Crystal  System  Functional  Remark  Result
Cu2O(100) with 5.6 bridging OH per nm² (a model of copper's native oxide)  reaction O-[C3H9Si]* + HfCl4 → O-HfCl3* + [C3H9Si]Cl at a full inhibitor layer of (dimethylamino)trimethylsilane (bound by SiMe3(NMe2) + H* → SiC3H9* + C2H7N; 2.8 per nm²), less one molecule per cell,, 1.43 nm² cell, gas at 10 Pa  transition-state theory on optB88-vdW//r2SCAN+rVV10  not checked against measurements; with estimated vibrations  log10 of the net rate per site in s⁻¹, ignoring competing reactions (150 °C) -13.8; log10 of the net rate per site in s⁻¹, ignoring competing reactions (250 °C) -8.7; log10 of the net rate per site in s⁻¹, ignoring competing reactions (350 °C) -6.3
clean (110) surface of molybdenum  reaction MoCp2H2 → C10H11Mo* + H* (by C-H scission; MoCp2H2 = bis(cyclopentadienyl)dihydridomolybdenum), A = 1.12 nm², P = 10 Pa  transition-state theory on rev-vdW-DF2//r2SCAN+rVV10  this method missed its lab check on sticking probabilities; assumes that the H is carried off; the adsorbed molecule has a nearly broken bond; with estimated vibrations  log10 of the net rate per site in s⁻¹, ignoring competing reactions (150 °C) 4.2; log10 of the net rate per site in s⁻¹, ignoring competing reactions (250 °C) 4.2; log10 of the net rate per site in s⁻¹, ignoring competing reactions (350 °C) 4.1; log10 of the net rate per site in s⁻¹, ignoring competing reactions (450 °C) 4.1
amorphous SiO2 with 4.1 OH per nm²  reaction O-H* + MoO2Cl2 → O-MoO2Cl* + HCl at a full inhibitor layer of 1,3-diisopropylimidazol-2-ylidene (bound by IiPr + H* → C9H17N2*; 0.7 per nm²), 1.45 nm² cell, gas at 10 Pa  transition-state theory on HSE06-D3(BJ)//r2SCAN+rVV10  not checked against measurements; from a constrained structure, not a true saddle; one patch of a glass that a learned potential made; the slab has a lower form; with estimated vibrations  log10 of the net rate per site in s⁻¹, ignoring competing reactions (250 °C) 3.5; log10 of the net rate per site in s⁻¹, ignoring competing reactions (400 °C) 3.7; log10 of the net rate per site in s⁻¹, ignoring competing reactions (550 °C) 3.1
clean (0001) surface of ruthenium  reaction Mo(NtBu)2(NMe2)2 → Mo(NtBu)2(NMe2)* + NMe2* (Mo(NtBu)2(NMe2)2 = bis(tert-butylimido)bis(dimethylamido)molybdenum), A = 1.57 nm², P = 10 Pa  transition-state theory on rev-vdW-DF2//r2SCAN+rVV10  this method missed its lab check on sticking probabilities; a higher saddle may lie on the way; the saddle covers only part of the step; the saddle may be that of another motion  log10 of the net rate per site in s⁻¹, ignoring competing reactions (150 °C) 4.2; log10 of the net rate per site in s⁻¹, ignoring competing reactions (250 °C) 4.1; log10 of the net rate per site in s⁻¹, ignoring competing reactions (350 °C) 4.1; log10 of the net rate per site in s⁻¹, ignoring competing reactions (450 °C) 4.0
disordered RuO2 layer on Ru(0001), with 3.8 OH per nm² (a model of ruthenium's native oxide)  reaction HfCl4 → HfCl3* + Cl* at a full inhibitor layer of aniline (bound by aniline + OH* → C6H6N* + H2O; 3.8 per nm²), A = 1.57 nm², P = 10 Pa  transition-state theory on r2SCAN+rVV10  not checked against measurements; from a constrained structure, not a true saddle; its electronic state is in doubt; one patch of a glass that a learned potential made; other bonds change too; the product can fall back, so it assumes a further step that takes 1 s; the top may be a constrained point on the way into the layer; with estimated vibrations  log10 of the net rate per site in s⁻¹, ignoring competing reactions (150 °C) -8.9; log10 of the net rate per site in s⁻¹, ignoring competing reactions (250 °C) -8.0; log10 of the net rate per site in s⁻¹, ignoring competing reactions (350 °C) -8.9
amorphous TiO2 surface bearing 4.1 OH groups per nm²  reaction Mo(MeCp)(CO)2(NO) → Mo(CO)2(NO)* + MeCp* (Mo(MeCp)(CO)2(NO) = dicarbonyl(methylcyclopentadienyl)(nitrosyl)molybdenum), A = 1.46 nm², P = 10 Pa  transition-state theory on r2SCAN+rVV10  this method missed its lab check on sticking probabilities; a lower path may exist; one patch of a glass that a learned potential made; the product can fall back, so it assumes a further step that takes 1 s; the saddle may be that of another motion; with estimated vibrations  log10 of the net rate per site in s⁻¹, ignoring competing reactions (150 °C) -11.8; log10 of the net rate per site in s⁻¹, ignoring competing reactions (250 °C) -11.2; log10 of the net rate per site in s⁻¹, ignoring competing reactions (350 °C) -11.7; log10 of the net rate per site in s⁻¹, ignoring competing reactions (450 °C) -12.1
amorphous HfO2 surface bearing 6.7 OH groups per nm²  reaction O-H* + HfCp2Cl2 → O-Hf(C5H5)Cl2* + CpH (HfCp2Cl2 = dichlorobis(cyclopentadienyl)hafnium) at a full inhibitor layer of acetic acid (bound by AcOH + OH* → C2H3O2* + H2O; 6.7 per nm²), less one molecule per cell,, A = 1.19 nm², P = 10 Pa  transition-state theory on optB88-vdW//r2SCAN+rVV10  not checked against measurements; a surface atom is drawn up, over an unknown barrier; from a constrained structure, not a true saddle; one patch of a glass that a learned potential made; the true top may be higher; with estimated vibrations  log10 of the net rate per site in s⁻¹, ignoring competing reactions (150 °C) -9.3; log10 of the net rate per site in s⁻¹, ignoring competing reactions (250 °C) -7.9; log10 of the net rate per site in s⁻¹, ignoring competing reactions (350 °C) -7.0
amorphous Al2O3 surface bearing 7.2 OH groups per nm²  reaction MoCl5 → MoCl4* + Cl* at a full inhibitor layer of methanesulfonic acid (bound by MeSO3H + OH* → CH3SO3* + H2O; 3.6 per nm²), A = 1.11 nm², P = 10 Pa  transition-state theory on r2SCAN+rVV10  not checked against measurements; a surface atom is drawn up, over an unknown barrier; one patch of a glass that a learned potential made; the product can fall back, so it assumes a further step that takes 1 s; the slab has a lower form; with estimated vibrations  log10 of the net rate per site in s⁻¹, ignoring competing reactions (250 °C) -18.3; log10 of the net rate per site in s⁻¹, ignoring competing reactions (400 °C) -14.8; log10 of the net rate per site in s⁻¹, ignoring competing reactions (550 °C) -13.8
clean TiN (100) facet  reaction Ru(EtCp)(dmpd) → Ru(dmpd)* + EtCp* (Ru(EtCp)(dmpd) = (2,4-dimethylpentadienyl)(ethylcyclopentadienyl)ruthenium) at a full inhibitor layer of ethanol (bound by EtOH → C2H5O* + ½ H2; 6.7 per nm²), less one molecule per cell,, A = 1.78 nm², P = 10 Pa  transition-state theory on rev-vdW-DF2//r2SCAN+rVV10  not checked against measurements; a surface atom is drawn up, over an unknown barrier; from a constrained structure, not a true saddle; its electronic state is in doubt; the final products' energy is unknown; with estimated vibrations  log10 of the net rate per site in s⁻¹, ignoring competing reactions (150 °C) -49.0; log10 of the net rate per site in s⁻¹, ignoring competing reactions (250 °C) -39.9; log10 of the net rate per site in s⁻¹, ignoring competing reactions (350 °C) -33.6
beta-Si3N4 (0001) with 6.0 OH and 6.0 NH groups per nm²  reaction O-H* + MoCp2H2 → O-MoH2(C5H5)* + CpH (MoCp2H2 = bis(cyclopentadienyl)dihydridomolybdenum), A = 1.50 nm², P = 10 Pa  transition-state theory on HSE06-D3(BJ)//r2SCAN+rVV10  r2SCAN+rVV10 missed its lab check on sticking probabilities; the slab has a lower form  log10 of the net rate per site in s⁻¹, ignoring competing reactions (150 °C) -12.0; log10 of the net rate per site in s⁻¹, ignoring competing reactions (250 °C) -9.9; log10 of the net rate per site in s⁻¹, ignoring competing reactions (350 °C) -8.5; log10 of the net rate per site in s⁻¹, ignoring competing reactions (450 °C) -7.5
clean (111) surface of copper  reaction [C8H20NSi]* + HfCp(NMe2)3 → NMe2* + [C8H20NSi]Hf(C5H5)(NMe2)2* (HfCp(NMe2)3 = (cyclopentadienyl)tris(dimethylamido)hafnium) at a full inhibitor layer of butyl(dimethylamino)dimethylsilane (bound by SiMe2(nBu)(NMe2) → SiC8H20N* + ½ H2; 1.3 per nm²), A = 1.48 nm², P = 10 Pa  transition-state theory on r2SCAN+rVV10  not checked against measurements; a structure isn't fully relaxed; from a constrained structure, not a true saddle; the final products' energy is unknown; with estimated vibrations  log10 of the net rate per site in s⁻¹, ignoring competing reactions (150 °C) -24.8; log10 of the net rate per site in s⁻¹, ignoring competing reactions (250 °C) -20.6; log10 of the net rate per site in s⁻¹, ignoring competing reactions (350 °C) -17.7
Si(100)-(2×1) with two Cl per dimer, one on each dimer atom  reaction Cl* + Ge2H6 → H* + GeH2(GeH3)Cl, A = 1.18 nm², P = 10 Pa  transition-state theory on rev-vdW-DF2//r2SCAN+rVV10  this method missed its lab check on sticking probabilities  log10 of the net rate per site in s⁻¹, ignoring competing reactions (150 °C) -14.8; log10 of the net rate per site in s⁻¹, ignoring competing reactions (250 °C) -12.0; log10 of the net rate per site in s⁻¹, ignoring competing reactions (350 °C) -10.0; log10 of the net rate per site in s⁻¹, ignoring competing reactions (450 °C) -8.6
clean (110) surface of tungsten  reaction HfCpCl3 → Hf(C5H5)Cl2* + Cl* (HfCpCl3 = trichloro(cyclopentadienyl)hafnium) at a full inhibitor layer of butanethiol (bound by BuSH → C4H9* + S* + ½ H2; 2.7 per nm²), less one molecule per cell,, A = 1.48 nm², P = 10 Pa  transition-state theory on r2SCAN+rVV10  not checked against measurements; the product can fall back, so it assumes a further step that takes 1 s; with estimated vibrations  log10 of the net rate per site in s⁻¹, ignoring competing reactions (150 °C) 0.7; log10 of the net rate per site in s⁻¹, ignoring competing reactions (250 °C) 0.6; log10 of the net rate per site in s⁻¹, ignoring competing reactions (350 °C) 0.0
amorphous InGaZnO4 surface bearing 6.9 OH groups per nm²  reaction O-H* + Ru(EtCp)2 → O-Ru(EtCp)* + EtCpH (Ru(EtCp)2 = bis(ethylcyclopentadienyl)ruthenium) at a full inhibitor layer of (dimethylamino)trimethylsilane (bound by SiMe3(NMe2) + H* → SiC3H9* + C2H7N; 3.4 per nm²), A = 1.16 nm², P = 10 Pa  transition-state theory on r2SCAN+rVV10  not checked against measurements; crowded by its periodic images; from a constrained structure, not a true saddle; one patch of a glass that a learned potential made; the final products' energy is unknown; the slab has a lower form; with estimated vibrations  log10 of the net rate per site in s⁻¹, ignoring competing reactions (150 °C) -54.9; log10 of the net rate per site in s⁻¹, ignoring competing reactions (250 °C) -44.7; log10 of the net rate per site in s⁻¹, ignoring competing reactions (350 °C) -37.8
clean (111) surface of platinum  reaction MoO2Br2 → MoO2Br* + Br*, A = 1.07 nm², P = 10 Pa  transition-state theory on optB88-vdW//r2SCAN+rVV10  r2SCAN+rVV10 missed its lab check on sticking probabilities; its electronic state is in doubt; the adsorbed molecule has a nearly broken bond; the product can fall back, so it assumes a further step that takes 1 s  log10 of the net rate per site in s⁻¹, ignoring competing reactions (150 °C) 3.1; log10 of the net rate per site in s⁻¹, ignoring competing reactions (250 °C) 2.8; log10 of the net rate per site in s⁻¹, ignoring competing reactions (350 °C) 0.9; log10 of the net rate per site in s⁻¹, ignoring competing reactions (450 °C) -1.0
amorphous WO3, OH coverage 4.1 nm⁻² (native WOx model)  reaction SiMe3(NMe2) → SiMe3* + NMe2* (SiMe3(NMe2) = (dimethylamino)trimethylsilane), A = 1.46 nm², P = 10 Pa  transition-state theory on rev-vdW-DF2//r2SCAN+rVV10  this method missed its lab check on sticking probabilities; one patch of a glass that a learned potential made; the product can fall back, so it assumes a further step that takes 1 s; with estimated vibrations  log10 of the net rate per site in s⁻¹, ignoring competing reactions (150 °C) -5.2; log10 of the net rate per site in s⁻¹, ignoring competing reactions (250 °C) -5.6; log10 of the net rate per site in s⁻¹, ignoring competing reactions (350 °C) -7.0; log10 of the net rate per site in s⁻¹, ignoring competing reactions (450 °C) -8.0